When ordered InTe₀.₅Se₀.₅ (Cm, No. 8) is calculated with optB88-vdW (remark: doubtful: it relaxed to a cell whose proportions differ from the given one's by over 8%), the volume is 31.3 Å³/atom.

When Si₂CN₄ (Aea2, No. 41) (-0.5% (001) biaxial strain) is calculated with DFT (r2SCAN), the volume is 13.1 Å³/atom.